First-principles data

rev-vdW-DF2 predicts that the band of the antisymmetric N-C stretch of CH3 bonded to N (mixed with the rock of CH3 bonded to N; the lower in wavenumber of 2 such; one mode per cell) at the reacting site after the step O-Mo(NMe2)3* → O-MoH(NMe2)2* + MeN=CH2 (earlier: Mo(NMe2)4 binds at O-H and loses NMe2 as HNMe2) on Q³ α-cristobalite SiO2(101) surface (4.9 SiOH nm⁻²) (1.6 nm² surface cell) (remark: such values missed their lab check in r2SCAN+rVV10; the product may have lower forms) has a harmonic vibrational wavenumber ν̃ of 987 cm-1.